Computed values

La2MgAl2 in P4/mbm / DFT (r2SCAN) / absorptive part of the interband relative permittivity at 0.5 eV 65 / absorptive part of the interband relative permittivity at 0.75 eV 40 / absorptive part of the interband relative permittivity at 1 eV 30 / absorptive part of the interband relative permittivity at 1.25 eV 26 / absorptive part of the interband relative permittivity at 1.5 eV 23 / absorptive part of the interband relative permittivity at 2 eV 19
Sr2Si in P63/mmc / DFT (r2SCAN) / absorptive part of the interband relative permittivity at 3 eV 7.5 / absorptive part of the interband relative permittivity at 5 eV 7.2
AuCaBaSi3 in Fmmm / DFT (r2SCAN) / absorptive part of the interband relative permittivity at 0.5 eV 9.1 / absorptive part of the interband relative permittivity at 0.75 eV 15 / absorptive part of the interband relative permittivity at 1 eV 23 / absorptive part of the interband relative permittivity at 1.25 eV 10 / absorptive part of the interband relative permittivity at 1.5 eV 11 / absorptive part of the interband relative permittivity at 2 eV 16
Ga6Ni6Ca in Immm / DFT (r2SCAN) / absorptive part of the interband relative permittivity at 0.5 eV 75 / absorptive part of the interband relative permittivity at 0.75 eV 44 / absorptive part of the interband relative permittivity at 1 eV 40 / absorptive part of the interband relative permittivity at 1.25 eV 33 / absorptive part of the interband relative permittivity at 1.5 eV 27 / absorptive part of the interband relative permittivity at 2 eV 15